{"compound": "(0001) face of ruthenium with 25% of its hcp hollows filled by oxygen in a 2×2 superstructure", "system": "C atom (bonded to 3 H and Al) of intact adsorbed AlMe3, adsorbate coverage of 0.99 per nm²", "method": "r2SCAN+rVV10", "remark": "partly dissociated, with a bond stretched by over 18%; at best metastable, as a reacted form is lower", "bond length C-H [Å]": 1.09, "bond length C-Al [Å]": 1.95, "height above the adsorbate-free surface's top heavy atom [Å]": 2.7}
{"compound": "a-In-Zn-O (cation ratio In:Zn = 5:1)", "system": "O atom (bonded to 4 In; 3.19 Å from the defect) at an O vacancy holding one H (charge -1; as H on metal; the missing O was bonded to 3 In; nearest metals In at 1.9 Å, In at 2.0 Å, In at 2.4 Å, In at 2.7 Å and Zn at 4.0 Å)", "method": "r²SCAN", "remark": "not checked against measurements; a learned potential made the glass; the structure isn't a minimum in HSE06; it may ionize in a larger cell; metals trap two of the electrons, and in HSE06 such forms are almost never as stable as charge +1; without the cell's charged background, about 0.2 eV higher per unit of positive charge; with the core hole its sign may differ", "initial-state O 1s binding-energy shift (relative to its element's mean in the defect-free film) [eV]": -0.01, "initial-state O 1s binding-energy shift (relative to the same atom without the defect) [eV]": -0.10}
{"compound": "RhF5 adsorbed on the Al/Rh-terminated RhAl(110) surface", "method": "rev-vdW-DF2", "shortest bond from adsorbate Rh to surface Rh [Å]": 2.51, "shortest bond from adsorbate F to surface Al [Å]": 1.75, "longest Rh-F bond length within the adsorbate [Å]": 2.34}
{"compound": "4H-carborundum", "space_group": "P6_3mc", "system": "Os_Si center, energetically preferred configuration in each charge state", "method": "r²SCAN", "remark": "not checked against measurements", "lowest principal value of the elastic dipole (positive if it expands the crystal) (charge 0) [eV]": 8.6, "middle principal value of the elastic dipole (positive if it expands the crystal) (charge 0) [eV]": 8.6, "highest principal value of the elastic dipole (positive if it expands the crystal) (charge 0) [eV]": 9.0}
{"compound": "scission of surface-bound CH3CCHC(CH3)O into surface-bound CH3C(CH)O and CH3C on the Al/Co termination of CoAl(110)", "method": "RPBE//rev-vdW-DF2", "remark": "not checked against measurements", "reaction energy (each species adsorbed separately) [eV]": -0.81}
{"compound": "oxygen-deficient, yttrium-doped HfO2 in the polar Pca21 structure (compensating vacancies on 3.12% of O sites, dopants on 12.5% of cation sites and filling adjacent cation layers one by one along the c axis)", "system": "supercell of Hf28Y4O62, σ_ij = 0 for all components", "method": "HSE06", "remark": "a more distorted form of the stress-free polar phase is lower", "mean static permittivity (at fixed strain)": 21.1, "static permittivity along the long axis a (at fixed strain)": 18.5, "static permittivity along b (at fixed strain)": 21.8, "static permittivity along the polar axis c (at fixed strain)": 23.1}
{"compound": "Ga-doped tetragonal (P42/nmc) ZrO2 with Ga on 12.5% of cation sites and compensating vacancies on 3.12% of O sites", "system": "lattice-matched to the polar phase's (111) plane under -2% biaxial strain, own minimum-energy orientation, cation disorder from a single Zr28Ga4O62 SQS", "method": "GGA-PBEsol", "remark": "not checked against measurements; the tetragonal cell is distorted, and is tetragonal only on average", "calculated band gap (counting any defect levels) [eV]": 3.69}
{"compound": "gallium monoarsenide", "system": "Gd_Ga center", "method": "r²SCAN", "remark": "this charge state isn't settled", "distance from the Gd atom to its nearest neighbour, As (charge 0) [Å]": 2.66, "displacement of the Gd atom from the lattice site (charge 0) [Å]": 1.21}